Computed values

## a shorted capacitor of wurtzite Ga0.67Sc0.33N (0001) between Mo(110) electrodes, 8 cation planes thick, ordered alloy with zigzag chains of the rarer cation, bcc Mo strained to fit the film, single domain
r2SCAN+rVV10 results
remark: not checked against measurements; the electrode is strained by up to 5.2%; an interface reacted
out-of-plane polarization ratio P$_{mid}$-film/P$_{bulk}$: 101 %

## polar Pca2_1 HfO$_2$(001) slab between the (110) faces of two molybdenum electrodes shorted together, 8 cation planes thick, bcc Mo strained to fit the film, abrupt single-domain model, polarization counted from cubic fluorite, with 1/2 O added for each outermost cation at its top interface, polarized away from the top interface
r2SCAN+rVV10 results
remark: not checked against measurements
out-of-plane polarization ratio P$_{mid}$-film/P$_{bulk}$: 109 %

## shorted metal-ferroelectric-metal structure of Pca2_1 Hf$_{0.5}$Zr$_{0.5}$O$_2$(001) with Ta-terminated TaN(111) as top and bottom electrodes, 8 cation planes thick, ordered alloy, rock-salt TaN strained to fit the film, abrupt single-domain model, polarization counted from cubic fluorite, with 1 O added for each outermost cation at its top interface, polarized away from the top interface
r2SCAN+rVV10 results
remark: not checked against measurements
out-of-plane polarization ratio P$_{mid}$-film/P$_{bulk}$: 114 %